- bare (0001) face of ruthenium, tetraisopropoxohafnium adsorbed on a full inhibitor layer of (dimethylamino)trimethylsilane (bound by SiMe3(NMe2) → SiC5H14N* + ½ H2; 1.9 per nm²), lateral cell area 1.57 nm², under 10 Pa of gas: transition-state theory on optB88-vdW//r²SCAN+rVV10 (remark: not checked against measurements; with estimated vibrations) base-10 logarithm of the equilibrium fractional coverage of the intact adsorbate at 250 °C, without reactions -9.5
- a-TiO2 (4.1 OH/nm²), MoO2Cl2 adsorbed on a full inhibitor layer of ethanol (bound by EtOH + OH* → C2H5O* + H2O; 4.1 per nm²), lateral cell area 1.46 nm², under 10 Pa of gas: transition-state theory on rev-vdW-DF2//r²SCAN+rVV10 (remark: not checked against measurements; one patch of a glass that a learned potential made; with estimated vibrations) base-10 logarithm of the equilibrium fractional coverage of the intact adsorbate at 400 °C, without reactions -7.4